Computed values

Task: estimate the DFT (r2SCAN) result for the (111) surface plane of Pr3Sn (space group Pm-3m).
Answer: work function 3.2 eV

Task: estimate the HSE06 with spin-orbit coupling result for BiGeTe3 (space group R-3).
Answer: theoretical band gap 0.2 eV